First-principles data

| Compound | Symmetry | Method | Result |
|---|---|---|---|
| Nb₂FePd | No. 123 | r²SCAN | states at the Fermi level per eV per atom of its element (Nb 4d) 0.70; states at the Fermi level per eV per atom of its element (Fe 3d) 0.61; states at the Fermi level per eV per atom of its element (Pd 4d) 0.17 |
| UCu₄Ag | No. 216 | r²SCAN | states at the Fermi level per eV per atom of its element (U 6d) 0.74; states at the Fermi level per eV per atom of its element (U 5f) 1.82; states at the Fermi level per eV per atom of its element (Cu 3d) 0.11; states at the Fermi level per eV per atom of its element (Ag 4d) 0.036 |
| Ni5Ga | C2/m | r²SCAN | states at the Fermi level per eV per atom of its element (Ni 3d) 0.94; states at the Fermi level per eV per atom of its element (Ga 4s) 0.081; states at the Fermi level per eV per atom of its element (Ga 4p) 0.18 |
| Ca₂Ni₄ZnP₃ | No. 115 | r²SCAN | states at the Fermi level per eV per atom of its element (Ca 3d) 0.38; states at the Fermi level per eV per atom of its element (Ni 3d) 0.64; states at the Fermi level per eV per atom of its element (Zn 3d) 0.011; states at the Fermi level per eV per atom of its element (P 3p) 0.40 |
| Ni₃VSeS₃ | No. 160 | r²SCAN | states at the Fermi level per eV per atom of its element (Ni 3d) 0.57; states at the Fermi level per eV per atom of its element (V 3d) 0.23; states at the Fermi level per eV per atom of its element (Se 4p) 0.15; states at the Fermi level per eV per atom of its element (S 3p) 0.12 |
| CaNiAg | No. 74 | r²SCAN | states at the Fermi level per eV per atom of its element (Ca 3d) 0.25; states at the Fermi level per eV per atom of its element (Ni 3d) 0.46; states at the Fermi level per eV per atom of its element (Ag 4d) 0.050 |
| CoNi₂Al₃ | No. 123 | r²SCAN | states at the Fermi level per eV per atom of its element (Co 3d) 0.40; states at the Fermi level per eV per atom of its element (Ni 3d) 0.40; states at the Fermi level per eV per atom of its element (Al 3p) 0.20 |
| La₂AsO₂ | No. 139 | r²SCAN | states at the Fermi level per eV per atom of its element (La 5d) 0.064; states at the Fermi level per eV per atom of its element (La 4f) 0.020; states at the Fermi level per eV per atom of its element (As 4s) 0.009; states at the Fermi level per eV per atom of its element (As 4p) 0.82; states at the Fermi level per eV per atom of its element (O 2p) 0.019 |
| VPt₅P | No. 123 | r²SCAN | states at the Fermi level per eV per atom of its element (V 3d) 1.25; states at the Fermi level per eV per atom of its element (Pt 5d) 0.24; states at the Fermi level per eV per atom of its element (P 3p) 0.13 |
| niobium indium carbide | No. 166 | r²SCAN | states at the Fermi level per eV per atom of its element (Nb 4d) 0.69; states at the Fermi level per eV per atom of its element (In 5s) 0.087; states at the Fermi level per eV per atom of its element (In 5p) 0.18; states at the Fermi level per eV per atom of its element (C 2p) 0.093 |
| Cr₃Mn₃B₈ | No. 25 | r²SCAN | states at the Fermi level per eV per atom of its element (Cr 3d) 1.03; states at the Fermi level per eV per atom of its element (Mn 3d) 0.61; states at the Fermi level per eV per atom of its element (B 2p) 0.090 |
| MgRhPtGa | No. 216 | r²SCAN | states at the Fermi level per eV per atom of its element (Rh 4d) 0.91; states at the Fermi level per eV per atom of its element (Pt 5d) 0.38; states at the Fermi level per eV per atom of its element (Ga 4s) 0.032; states at the Fermi level per eV per atom of its element (Ga 4p) 0.39 |
| SrRhPtGa2 | I-4m2 | r²SCAN | states at the Fermi level per eV per atom of its element (Sr 4d) 0.38; states at the Fermi level per eV per atom of its element (Rh 4d) 0.35; states at the Fermi level per eV per atom of its element (Pt 5d) 0.13; states at the Fermi level per eV per atom of its element (Ga 4s) 0.055; states at the Fermi level per eV per atom of its element (Ga 4p) 0.37 |
| NpHTeI | No. 160 | r2SCAN+rVV10 | states at the Fermi level per eV per atom of its element (Np 6d) 0.10; states at the Fermi level per eV per atom of its element (Np 5f) 1.16; states at the Fermi level per eV per atom of its element (H 1s) 0.007; states at the Fermi level per eV per atom of its element (Te 5s) 0.006; states at the Fermi level per eV per atom of its element (Te 5p) 0.31; states at the Fermi level per eV per atom of its element (I 5p) 0.12 |
| La₂Au₃Ga₄Ge | No. 115 | r²SCAN | states at the Fermi level per eV per atom of its element (La 5d) 0.63; states at the Fermi level per eV per atom of its element (La 4f) 0.095; states at the Fermi level per eV per atom of its element (Au 5d) 0.079; states at the Fermi level per eV per atom of its element (Ga 4s) 0.044; states at the Fermi level per eV per atom of its element (Ga 4p) 0.30; states at the Fermi level per eV per atom of its element (Ge 4s) 0.069 |
| La5Ni6 | Cmmm | r²SCAN | states at the Fermi level per eV per atom of its element (La 5d) 0.91; states at the Fermi level per eV per atom of its element (La 4f) 0.082; states at the Fermi level per eV per atom of its element (Ni 3d) 0.49 |